rev-vdW-DF2 predicts that Al(iPr-amd)I adsorbed on Al/Co-terminated CoAl(110) (iPr-amd: N,N'-diisopropylacetamidinate) (remark: a bond is so stretched that an adsorbate may be little more than its pieces; some starts fell apart, so it may be short-lived) has a shortest interfacial Al–Co bond, adsorbate Al to surface Co of 2.28 Å, a shortest adsorbate-surface Al-Al bond length of 2.86 Å, a shortest interfacial I–Co bond, adsorbate I to surface Co of 2.60 Å, a shortest interfacial I–Al bond, adsorbate I to surface Al of 3.02 Å, a length of the Al–C bond in the adsorbed state of 2.35 Å and a longest C-C bond length in the adsorbate of 1.53 Å.